First-principles data

La4SbPTe2 (space group P2/m) by r²SCAN+rVV10 → mean atoms-in-molecules (AIM) basin volume for La 24.1 Å^3, mean atoms-in-molecules (AIM) basin volume for Sb 42.2 Å^3, mean atoms-in-molecules (AIM) basin volume for P 34.8 Å^3, mean atoms-in-molecules (AIM) basin volume for Te 43.2 Å^3
Ba₇Sb₄O (space group C2/m) by r²SCAN+rVV10 → average net Bader charge per Ba atom 1.29 e, average net Bader charge per Sb atom -1.90 e, average net Bader charge per O atom -1.44 e
SnBS₃ (space group P2₁/c) by r²SCAN+rVV10 → in-plane effective electron mass m*_e,∥ 0.37 m0, electron DOS effective mass 1.3 m0, effective density of states at the conduction band edge at 300 K 3.5e+19 cm⁻³, CB1–CB2 separation 0.00 eV, m_h 1.6 m0, m_h* (∥ layers) 1.3 m0
manganese iron rhodium arsenide (Mn₃Fe₂RhAs₃) (space group Amm2) by r²SCAN → volume dependence of the magnetic moment, ∂ln m/∂ln V 0.75, inverse volume compressibility 134 GPa